When As_Sn (site 1 of 4) in ordered Sn0.4Ge0.6 [Cm, monoclinic] (1 in 12) is calculated with PET-OMat-S (machine-learned potential), the energy of substitution is 0.2 eV.